Within DFT-r2SCAN, the copper mercury gallium sulfide CuHg2GaS4 [I-4] is found to have a shear modulus of elasticity of 24 GPa and a modulus of elasticity of 65 GPa.